compound & method & remark & std. dev. over samples of the long-range hopping barrier from the deepest site, charge +1 [eV] \\
\hline
interstitial H in amorphous In-Ga oxide (In:Ga = 1:5) & HSE06 hybrid DFT & a learned potential made the glass; the activation energy is too high, to judge by measurements & 0.15 \\